Simulation summary

crystal & symmetry & theory & volume per atom [Å³/atom] \\
\hline
Sr$_3$CaAs$_2$N & No. 71 & r2SCAN+rVV10 & 26 \\
Li2SrNpBr8 & P-1 & r2SCAN+rVV10 & 32 \\
FrKH$_4$ & No. 1 & r2SCAN & 23 \\
SrCoF$_4$ & No. 140 & r2SCAN+U & 14 \\
TaCoAs & Pnma & r2SCAN & 14 \\
Rb$_3$Dy$_2$YS$_6$ & No. 12 & r2SCAN+rVV10 & 27 \\
NaLiRuO$_3$ & No. 12 & r2SCAN & 10 \\
NaCa$_2$AsO & No. 123 & r2SCAN & 19 \\
Ba3Zn3In8 & Immm & r2SCAN & 28 \\
Zr3AuN & Pm-3m & r2SCAN & 18 \\
K$_3$PmHo$_2$S$_6$ & No. 12 & r2SCAN+rVV10 & 26 \\
C16H11N2OP & P-1 & r2SCAN+rVV10 & 10 \\
Sr$_2$Ag$_3$ & No. 71 & r2SCAN & 27 \\
ordered K$_{0.5}$Li$_{0.5}$TlCl$_4$ & No. 82 & r2SCAN+rVV10 & 27 \\
BiScS2 & P2/c & r2SCAN+rVV10 & 24 \\
NiGa$_2$TeO$_6$ & No. 15 & r2SCAN+U & 12 \\
V$_6$Fe$_7$ & No. 166 & r2SCAN & 12 \\
AgGeIO6 & P-31c & r2SCAN & 13 \\
Mg$_2$Ir$_3$Zn$_3$ & No. 38 & r2SCAN & 15 \\
Na$_3$Y$_2$BiSe$_6$ & No. 12 & r2SCAN+rVV10 & 26 \\
Sr$_2$Mg$_{12}$Au$_7$ & No. 174 & r2SCAN & 22 \\
Rb2SnS3 & C2/m & r2SCAN+rVV10 & 32 \\
Sc2GaGe & P21/m & r2SCAN & 19 \\
DyPN$_2$ & No. 59 & r2SCAN & 15 \\